DFT results

compound & case & method & remark & result \\
\hline
the gas-phase reaction Fe(CO)4(PH3) → Fe(CO)3(PH3) + CO & - & a collision-limit estimate on r2SCAN-D4//PBE0-D3(BJ) & not checked against measurements; a ground state's spin is unsure & log10 of the upper limit to the high-pressure-limit rate constant (s⁻¹) at 200 °C -0.4; log10 of the upper limit to the high-pressure-limit rate constant (s⁻¹) at 300 °C 3.1; log10 of the upper limit to the high-pressure-limit rate constant (s⁻¹) at 400 °C 5.6 \\
the gas-phase reaction ClF3 → ClF2 + F & - & a collision-limit estimate on r2SCAN-D4//PBE0-D3(BJ) & not checked against measurements & log10 of the upper limit to the high-pressure-limit rate constant (s⁻¹) at 200 °C -3.8; log10 of the upper limit to the high-pressure-limit rate constant (s⁻¹) at 300 °C -0.1; log10 of the upper limit to the high-pressure-limit rate constant (s⁻¹) at 400 °C 2.5 \\
gas-phase reaction InH2Br → InHBr + H & - & a collision-limit estimate on PBE0-D3(BJ) & not checked against measurements & log10 of the upper limit to the high-pressure-limit rate constant (s⁻¹) at 200 °C -13.5; log10 of the upper limit to the high-pressure-limit rate constant (s⁻¹) at 300 °C -8.2; log10 of the upper limit to the high-pressure-limit rate constant (s⁻¹) at 400 °C -4.5 \\
the gas-phase reaction ZnClI → ZnCl + I & - & a collision-limit estimate on ωB97M(2)//PBE0-D3(BJ) & not checked against measurements & log10 of the upper limit to the high-pressure-limit rate constant (s⁻¹) at 200 °C -18.7; log10 of the upper limit to the high-pressure-limit rate constant (s⁻¹) at 300 °C -12.6; log10 of the upper limit to the high-pressure-limit rate constant (s⁻¹) at 400 °C -8.2 \\
gas-phase reaction Si(CH2Ph)(OMe)3 → Si(OMe)3 + CH2Ph & - & a collision-limit estimate on CCSD(T)//PBE0-D3(BJ) & not checked against measurements & log10 of the upper limit to the high-pressure-limit rate constant (s⁻¹) at 200 °C -19.3; log10 of the upper limit to the high-pressure-limit rate constant (s⁻¹) at 300 °C -12.4; log10 of the upper limit to the high-pressure-limit rate constant (s⁻¹) at 400 °C -7.5 \\
gas-phase reaction [InH]2 → 2 InH & - & a collision-limit estimate on ωB97M(2)//PBE0-D3(BJ) & not checked against measurements & log10 of the upper limit to the high-pressure-limit rate constant (s⁻¹) at 200 °C 3.4; log10 of the upper limit to the high-pressure-limit rate constant (s⁻¹) at 300 °C 5.5; log10 of the upper limit to the high-pressure-limit rate constant (s⁻¹) at 400 °C 7.0 \\
gas-phase reaction TiMe → Ti + Me & - & a collision-limit estimate on PBE0-D3(BJ) & not checked against measurements; a ground state's spin is unsure & log10 of the upper limit to the high-pressure-limit rate constant (s⁻¹) at 200 °C -11.2; log10 of the upper limit to the high-pressure-limit rate constant (s⁻¹) at 300 °C -6.5; log10 of the upper limit to the high-pressure-limit rate constant (s⁻¹) at 400 °C -3.1 \\
gas-phase reaction Sb(tBu)Cl2 → SbCl2 + tBu & - & a collision-limit estimate on ωB97M-V//PBE0-D3(BJ) & not checked against measurements & log10 of the upper limit to the high-pressure-limit rate constant (s⁻¹) at 200 °C -3.9; log10 of the upper limit to the high-pressure-limit rate constant (s⁻¹) at 300 °C 0.2; log10 of the upper limit to the high-pressure-limit rate constant (s⁻¹) at 400 °C 3.1 \\
gas-phase reaction SeCl(NCO) → SeCl + NCO & - & a collision-limit estimate on ωB97M-V//PBE0-D3(BJ) & not checked against measurements & log10 of the upper limit to the high-pressure-limit rate constant (s⁻¹) at 200 °C -9.4; log10 of the upper limit to the high-pressure-limit rate constant (s⁻¹) at 300 °C -4.8; log10 of the upper limit to the high-pressure-limit rate constant (s⁻¹) at 400 °C -1.6 \\
the gas-phase reaction GeCl3(NEt2) → GeCl3 + NEt2 & - & a collision-limit estimate on ωB97M(2)//PBE0-D3(BJ) & not checked against measurements & log10 of the upper limit to the high-pressure-limit rate constant (s⁻¹) at 200 °C -14.5; log10 of the upper limit to the high-pressure-limit rate constant (s⁻¹) at 300 °C -8.5; log10 of the upper limit to the high-pressure-limit rate constant (s⁻¹) at 400 °C -4.3 \\
gas-phase reaction SnCl4(PMe3) → SnCl4 + PMe3 & - & a collision-limit estimate on ωB97M(2)//PBE0-D3(BJ) & not checked against measurements & log10 of the upper limit to the high-pressure-limit rate constant (s⁻¹) at 200 °C 9.4; log10 of the upper limit to the high-pressure-limit rate constant (s⁻¹) at 300 °C 10.9; log10 of the upper limit to the high-pressure-limit rate constant (s⁻¹) at 400 °C 12.0 \\
gas-phase reaction GeH2Me2 → GeH2Me + Me & - & a collision-limit estimate on ωB97M-V//PBE0-D3(BJ) & not checked against measurements & log10 of the upper limit to the high-pressure-limit rate constant (s⁻¹) at 200 °C -17.7; log10 of the upper limit to the high-pressure-limit rate constant (s⁻¹) at 300 °C -11.4; log10 of the upper limit to the high-pressure-limit rate constant (s⁻¹) at 400 °C -6.9 \\
the gas-phase reaction AlEt3(OMe2) → AlEt3 + Me2O & - & a collision-limit estimate on CCSD(T)//PBE0-D3(BJ) & not checked against measurements & log10 of the upper limit to the high-pressure-limit rate constant (s⁻¹) at 200 °C 8.4; log10 of the upper limit to the high-pressure-limit rate constant (s⁻¹) at 300 °C 10.1; log10 of the upper limit to the high-pressure-limit rate constant (s⁻¹) at 400 °C 11.2 \\
gas-phase reaction MgCp(vinyl) → MgCp + vinyl & - & a collision-limit estimate on PBE0-D3(BJ) & not checked against measurements & log10 of the upper limit to the high-pressure-limit rate constant (s⁻¹) at 200 °C -14.0; log10 of the upper limit to the high-pressure-limit rate constant (s⁻¹) at 300 °C -8.5; log10 of the upper limit to the high-pressure-limit rate constant (s⁻¹) at 400 °C -4.6 \\
gas-phase reaction Mo(C4H6)(CO)4 → Mo(C4H6)(CO)3 + CO & C4H6: butadiene & a collision-limit estimate on ωB97M(2)//PBE0-D3(BJ) & not checked against measurements & log10 of the upper limit to the high-pressure-limit rate constant (s⁻¹) at 200 °C 3.2; log10 of the upper limit to the high-pressure-limit rate constant (s⁻¹) at 300 °C 5.8; log10 of the upper limit to the high-pressure-limit rate constant (s⁻¹) at 400 °C 7.6 \\
gas-phase reaction SnH3F → SnH2F + H & - & a collision-limit estimate on ωB97M(2)//PBE0-D3(BJ) & not checked against measurements & log10 of the upper limit to the high-pressure-limit rate constant (s⁻¹) at 200 °C -17.8; log10 of the upper limit to the high-pressure-limit rate constant (s⁻¹) at 300 °C -11.7; log10 of the upper limit to the high-pressure-limit rate constant (s⁻¹) at 400 °C -7.4 \\
gas-phase reaction [Sr(OtBu)2]2 → 2 Sr(OtBu)2 & - & a collision-limit estimate on PBE0-D3(BJ) & not checked against measurements & log10 of the upper limit to the high-pressure-limit rate constant (s⁻¹) at 200 °C -6.2; log10 of the upper limit to the high-pressure-limit rate constant (s⁻¹) at 300 °C -1.2; log10 of the upper limit to the high-pressure-limit rate constant (s⁻¹) at 400 °C 2.2 \\
gas-phase reaction AsH2(tBu) → AsH(tBu) + H & - & a collision-limit estimate on CCSD(T)//PBE0-D3(BJ) & not checked against measurements & log10 of the upper limit to the high-pressure-limit rate constant (s⁻¹) at 200 °C -17.3; log10 of the upper limit to the high-pressure-limit rate constant (s⁻¹) at 300 °C -11.3; log10 of the upper limit to the high-pressure-limit rate constant (s⁻¹) at 400 °C -7.1 \\
gas-phase reaction [In(OSiMe3)3]2 → 2 In(OSiMe3)3 & - & a collision-limit estimate on r2SCAN-D4//PBE0-D3(BJ) & not checked against measurements & log10 of the upper limit to the high-pressure-limit rate constant (s⁻¹) at 200 °C -5.9; log10 of the upper limit to the high-pressure-limit rate constant (s⁻¹) at 300 °C -0.9; log10 of the upper limit to the high-pressure-limit rate constant (s⁻¹) at 400 °C 2.6 \\
gas-phase reaction TaF4(NHMe) → TaF4 + NHMe & - & a collision-limit estimate on r2SCAN-D4//PBE0-D3(BJ) & not checked against measurements & log10 of the upper limit to the high-pressure-limit rate constant (s⁻¹) at 200 °C -21.7; log10 of the upper limit to the high-pressure-limit rate constant (s⁻¹) at 300 °C -14.6; log10 of the upper limit to the high-pressure-limit rate constant (s⁻¹) at 400 °C -9.6 \\
gas-phase reaction HfPh(OMe)3 → Hf(OMe)3 + Ph & - & a collision-limit estimate on ωB97M(2)//PBE0-D3(BJ) & not checked against measurements & log10 of the upper limit to the high-pressure-limit rate constant (s⁻¹) at 200 °C -20.5; log10 of the upper limit to the high-pressure-limit rate constant (s⁻¹) at 300 °C -13.3; log10 of the upper limit to the high-pressure-limit rate constant (s⁻¹) at 400 °C -8.3 \\
gas-phase reaction BBr3(PH3) → BBr3 + PH3 & - & a collision-limit estimate on ωB97M-V//PBE0-D3(BJ) & not checked against measurements; at the collision or kT/h limit & log10 of the upper limit to the high-pressure-limit rate constant (s⁻¹) at 200 °C 13.0; log10 of the upper limit to the high-pressure-limit rate constant (s⁻¹) at 300 °C 13.1 \\
gas-phase reaction GaCp → Ga + Cp & - & a collision-limit estimate on CCSD(T)//PBE0-D3(BJ) & not checked against measurements & log10 of the upper limit to the high-pressure-limit rate constant (s⁻¹) at 200 °C -21.6; log10 of the upper limit to the high-pressure-limit rate constant (s⁻¹) at 300 °C -14.8; log10 of the upper limit to the high-pressure-limit rate constant (s⁻¹) at 400 °C -10.0 \\
gas-phase reaction SnH3Me → SnH2Me + H & - & a collision-limit estimate on ωB97M-V//PBE0-D3(BJ) & not checked against measurements & log10 of the upper limit to the high-pressure-limit rate constant (s⁻¹) at 200 °C -17.9; log10 of the upper limit to the high-pressure-limit rate constant (s⁻¹) at 300 °C -11.8; log10 of the upper limit to the high-pressure-limit rate constant (s⁻¹) at 400 °C -7.5 \\
the gas-phase reaction Fe(iPr-amd)3 → Fe(iPr-amd)2 + iPr-amd & iPr-amd: N,N'-diisopropylacetamidinato & a collision-limit estimate on ωB97M-V//PBE0-D3(BJ) & not checked against measurements; a ground state's spin is unsure & log10 of the upper limit to the high-pressure-limit rate constant (s⁻¹) at 200 °C 2.7; log10 of the upper limit to the high-pressure-limit rate constant (s⁻¹) at 300 °C 6.1; log10 of the upper limit to the high-pressure-limit rate constant (s⁻¹) at 400 °C 8.5 \\
the gas-phase reaction TeI → Te + I & - & a collision-limit estimate on ωB97M(2)//PBE0-D3(BJ) & not checked against measurements; spin-orbit coupling is treated only roughly & log10 of the upper limit to the high-pressure-limit rate constant (s⁻¹) at 200 °C -5.1; log10 of the upper limit to the high-pressure-limit rate constant (s⁻¹) at 300 °C -1.7; log10 of the upper limit to the high-pressure-limit rate constant (s⁻¹) at 400 °C 0.7 \\
gas-phase reaction [Cd(NH2)2]2 → 2 Cd(NH2)2 & - & a collision-limit estimate on r2SCAN-D4//PBE0-D3(BJ) & not checked against measurements & log10 of the upper limit to the high-pressure-limit rate constant (s⁻¹) at 200 °C 5.6; log10 of the upper limit to the high-pressure-limit rate constant (s⁻¹) at 300 °C 7.9; log10 of the upper limit to the high-pressure-limit rate constant (s⁻¹) at 400 °C 9.5 \\
gas-phase reaction TeMe(vinyl) → TeMe + vinyl & - & a collision-limit estimate on ωB97M-V//PBE0-D3(BJ) & not checked against measurements; spin-orbit coupling is treated only roughly & log10 of the upper limit to the high-pressure-limit rate constant (s⁻¹) at 200 °C -9.5; log10 of the upper limit to the high-pressure-limit rate constant (s⁻¹) at 300 °C -4.7; log10 of the upper limit to the high-pressure-limit rate constant (s⁻¹) at 400 °C -1.3 \\
the gas-phase reaction InHF2 → InF2 + H & - & a collision-limit estimate on ωB97M-V//PBE0-D3(BJ) & not checked against measurements & log10 of the upper limit to the high-pressure-limit rate constant (s⁻¹) at 200 °C -15.7; log10 of the upper limit to the high-pressure-limit rate constant (s⁻¹) at 300 °C -10.1; log10 of the upper limit to the high-pressure-limit rate constant (s⁻¹) at 400 °C -6.1 \\
gas-phase reaction Cr(thd)3 → Cr(thd)2 + thd & thd: 2,2,6,6-tetramethyl-3,5-heptanedionato & a collision-limit estimate on PBE0-D3(BJ) & not checked against measurements & log10 of the upper limit to the high-pressure-limit rate constant (s⁻¹) at 200 °C -15.0; log10 of the upper limit to the high-pressure-limit rate constant (s⁻¹) at 300 °C -8.4; log10 of the upper limit to the high-pressure-limit rate constant (s⁻¹) at 400 °C -3.8 \\
gas-phase reaction [Sb(OH)3]2 → 2 Sb(OH)3 & - & a collision-limit estimate on r2SCAN-D4//PBE0-D3(BJ) & not checked against measurements & log10 of the upper limit to the high-pressure-limit rate constant (s⁻¹) at 200 °C 12.9 \\
gas-phase reaction SeFCl → SeCl + F & - & a collision-limit estimate on r2SCAN-D4//PBE0-D3(BJ) & not checked against measurements & log10 of the upper limit to the high-pressure-limit rate constant (s⁻¹) at 200 °C -20.3; log10 of the upper limit to the high-pressure-limit rate constant (s⁻¹) at 300 °C -13.9; log10 of the upper limit to the high-pressure-limit rate constant (s⁻¹) at 400 °C -9.5 \\